Simulation summary

Within SCAN+rVV10, Ru3Zn (P-6m2) (+2% biaxial strain in the (10-10) plane) is found to have an average DOS within approximately ±0.2 eV of the Fermi level of 0.527 states/eV per atom and a mean Fermi velocity ⟨vF⟩ of 5.282 10⁵ m/s.
Within TASK, LaNiBi2 (P4/nmm) is found to have an average DOS within approximately ±0.2 eV of the Fermi level of 0.628 states/eV per atom.
Within r²SCAN, In₂AlP₂Sb (No. 156) (fixed In₂GaP₂Sb cell) is found to have an average DOS within approximately ±0.2 eV of the Fermi level of 0.025 states/eV per atom.
LaAgIn₅ (No. 123) was studied in PBEsol, where its average DOS within approximately ±0.2 eV of the Fermi level equals 0.459 states/eV per atom, its G_Hill equals 23.52 GPa, its polycrystalline Young's modulus (Hill) equals 62.40 GPa, its elastic constant C11 equals 97.34 GPa, its elastic constant C12 equals 28.42 GPa and its elastic constant C13 equals 50.00 GPa.
HfSnSe₂Te₂ (No. 12) ((100) in-plane biaxial strain of +1%) was studied in LDA, where its average DOS within approximately ±0.2 eV of the Fermi level equals 0.466 states/eV per atom.
Within optB88-vdW, VMo (No. 74) (fixed NbMo cell) is found to have an average DOS within approximately ±0.2 eV of the Fermi level of 0.926 states/eV per atom and a mean Fermi velocity ⟨vF⟩ of 4.000 10⁵ m/s.
CaTi₂Ga₄ (No. 139) was studied in SCAN (remark: doubtful: the average over energy may be far from the value at the Fermi level itself, and can even change the other way), where its average DOS within approximately ±0.2 eV of the Fermi level equals 0.789 states/eV per atom.
Within r²SCAN, Nb₂Ta₂GeSi (No. 99) is found to have an average DOS within approximately ±0.2 eV of the Fermi level of 0.502 states/eV per atom.
Fe₂Co₃Mn (No. 99) was studied in r²SCAN, where its average DOS within approximately ±0.2 eV of the Fermi level equals 0.639 states/eV per atom, its spin polarisation near the Fermi level equals -54.87 % and its largest local spin magnetic moment μ_spin equals 3.587 Bohr magnetons.
Within PBEsol, Cd₆PtAg (No. 38) (remark: doubtful: it relaxed to a cell whose proportions differ from the given one's by over 8%) is found to have an average DOS within approximately ±0.2 eV of the Fermi level of 0.307 states/eV per atom.
Within LDA, Zr₃Cu₄Ge₂ (No. 189) is found to have an average DOS within approximately ±0.2 eV of the Fermi level of 0.360 states/eV per atom.
Within HSE06+D3(BJ), VSe₂ (No. 186) is found to have an average DOS within approximately ±0.2 eV of the Fermi level of 0.212 states/eV per atom, a spin polarisation near the Fermi level of 79.75 % and a largest local spin magnetic moment μ_spin of 1.281 Bohr magnetons.
Within PBEsol, CaLaAl₂Si₂ (No. 164) is found to have an average DOS within approximately ±0.2 eV of the Fermi level of 0.442 states/eV per atom, a G_Hill of 49.43 GPa, a polycrystalline Young's modulus (Hill) of 119.4 GPa, an elastic constant C11 of 166.4 GPa, an elastic constant C12 of 56.52 GPa and an elastic constant C13 of 35.57 GPa.
Within vdW-DF2, Ba₂InO₄ (No. 139) is found to have an average DOS within approximately ±0.2 eV of the Fermi level of 1.576 states/eV per atom.
Sc₂ZrIn (No. 123) ((001) in-plane biaxial strain of -2%) was studied in r²SCAN+D3(BJ)-ATM, where its average DOS within approximately ±0.2 eV of the Fermi level equals 0.862 states/eV per atom, its mean Fermi velocity ⟨vF⟩ equals 3.023 10⁵ m/s and its avg. in-plane stress (+ = tension) equals -1.259 GPa.
Within LDA, CuAl (P6/mmm) (on the lattice of NiAl) is found to have an average DOS within approximately ±0.2 eV of the Fermi level of 0.271 states/eV per atom.
HfCuAl₂ (No. 123) was studied in r²SCAN, where its average DOS within approximately ±0.2 eV of the Fermi level equals 0.336 states/eV per atom, its mean Fermi velocity ⟨vF⟩ equals 6.578 10⁵ m/s, its direction-averaged Drude plasma frequency equals 5.203 eV, its intraband plasma frequency ωp (E ∥ ab) equals 4.988 eV, its ħω_p,c equals 5.609 eV and its orientation-averaged ρλ product equals 13.84 10⁻¹⁶ Ω m².
Within r²SCAN, Cu₂ZrP₂ (No. 164) (+1.5% uniaxial strain parallel to [0001]) is found to have an average DOS within approximately ±0.2 eV of the Fermi level of 0.132 states/eV per atom, a strain energy per atom of 2.170 meV per atom and a uniaxial stress (+ tensile, − compressive) of 2.919 GPa.
Within HSE06, ScCu₄Cd (No. 216) (+2.4% equibiaxial strain in (110), other strain components zero) is found to have an average DOS within approximately ±0.2 eV of the Fermi level of 0.382 states/eV per atom, a strain energy per atom of 12.26 meV per atom and an avg. in-plane stress (+ = tension) of 5.268 GPa.
Within r²SCAN, MgPtAgIn (No. 216) is found to have an average DOS within approximately ±0.2 eV of the Fermi level of 0.278 states/eV per atom, a mean Fermi velocity ⟨vF⟩ of 12.24 10⁵ m/s, a direction-averaged Drude plasma frequency of 7.894 eV and an orientation-averaged ρλ product of 9.712 10⁻¹⁶ Ω m².
Heusler FeCo₂Ga was studied in HSE03, where its average DOS within approximately ±0.2 eV of the Fermi level equals 0.790 states/eV per atom, its spin polarisation near the Fermi level equals -67.31 % and its largest local spin magnetic moment μ_spin equals 3.230 Bohr magnetons.
Within r²SCAN, Hf2PbC (P63/mmc) (+1.5% biaxial strain in the (0001) plane) is found to have an average DOS within approximately ±0.2 eV of the Fermi level of 0.371 states/eV per atom, a strain energy per atom of 7.408 meV per atom and an avg. in-plane stress (+ = tension) of 4.329 GPa.
Within vdW-DF3-opt2, HfZrNiSi₃ (No. 38) is found to have an average DOS within approximately ±0.2 eV of the Fermi level of 0.617 states/eV per atom.
Within HSE12s+SOC, Ta₂Nb₂CN (No. 156) ((11-20) in-plane biaxial strain of +1%) is found to have an average DOS within approximately ±0.2 eV of the Fermi level of 0.328 states/eV per atom, a strain energy per atom of 4.574 meV per atom and an avg. in-plane stress (+ = tension) of 5.351 GPa.
Within HSEsol, Au2In (I4/mcm) is found to have an average DOS within approximately ±0.2 eV of the Fermi level of 0.243 states/eV per atom.
V3Mo5 (P4/mmm) (at 16 GPa) was studied in r²SCAN (remark: doubtful: the average over energy may be far from the value at the Fermi level itself, and can even change the other way), where its average DOS within approximately ±0.2 eV of the Fermi level equals 0.511 states/eV per atom.
Within r²SCAN-L, V₃Cr (No. 225) (fixed V₃Mo cell) (remark: doubtful: the cells may be in different spin or electronic states, so their differences needn't come from the stated change) is found to have an average DOS within approximately ±0.2 eV of the Fermi level of 1.540 states/eV per atom and a mean Fermi velocity ⟨vF⟩ of 3.402 10⁵ m/s.
Within PBEsol, Ta₂Nb (No. 139) is found to have an average DOS within approximately ±0.2 eV of the Fermi level of 1.386 states/eV per atom, a mean Fermi velocity ⟨vF⟩ of 4.894 10⁵ m/s, a G_Hill of 62.46 GPa, a polycrystalline Young's modulus (Hill) of 169.8 GPa, an elastic constant C11 of 288.2 GPa and an elastic constant C12 of 151.3 GPa.
CoGe (No. 62) ((010) in-plane biaxial strain of -2%) was studied in PBEsol, where its average DOS within approximately ±0.2 eV of the Fermi level equals 0.839 states/eV per atom, its strain energy per atom equals 4.666 meV per atom and its avg. in-plane stress (+ = tension) equals -2.231 GPa.
Sc₂RuNi (No. 123) was studied in r²SCAN, where its average DOS within approximately ±0.2 eV of the Fermi level equals 0.382 states/eV per atom.
Within PBEsol, Nb3As (Pm-3n) is found to have an average DOS within approximately ±0.2 eV of the Fermi level of 0.573 states/eV per atom.
Within HISS, C15 TaV2 (Fd-3m) is found to have an average DOS within approximately ±0.2 eV of the Fermi level of 1.168 states/eV per atom.